Computed values

We ran HSE06 on N on O's site in wurtzite ZnO [P63mc] (charge +1, spin 1, about C1 symmetry, nucleus: Zn with 3 O at 1.92 Å and 1 N at 2.19 Å, 2.19 Å from the atom with the most spin, mean of 2 alike) (remark: this charge is never the stable one) and found that its ⁶⁷Zn quadrupolar coupling constant CQ is 47.2 MHz, its EFG asymmetry parameter η is 0.07, its atomic spin population (Voronoi partitioning) is 0.051 electrons, its atomic s spin population ρs (PAW sphere) is -0.011 electrons, its p-orbital spin population in the atom's PAW sphere is 0.015 electrons and its atomic d spin population ρd (PAW sphere) is 0.042 electrons.